GGA-PBEsol predicts that W on the Ti site in NiAs-type TiSe (1/18 substitution) has a substitution energy E_sub of 2.93 eV.